TiZrS in Pnnm, random alloy
functional: r²SCAN
formation energy: -1.19 eV/atom

Y2.5Zr2.5Si3 in No. 193, chemically disordered alloy
functional: r²SCAN
formation energy: -0.74 eV/atom

BaBi0.25Zr0.75O3 in No. 221, chemically disordered alloy
functional: r²SCAN
formation energy: -3.17 eV/atom

Ca3Al2As4 in No. 15
functional: r²SCAN
formation energy: -1.15 eV/atom